DFT results

Measurements on unstrained ZnSe (wurtzite, P63mc) find a band gap of 2.8 eV. Within HSE06, wurtzite ZnSe (P63mc) (+2% biaxial strain in the (11-20) plane) is found to have a calculated energy gap of 2.2 eV.
Experimentally, CoB (Pnma) has a band gap of 0 eV (a metal, no gap). CoB (P63/mmc) was studied in PBEsol, where its calculated energy gap equals 0.0 eV.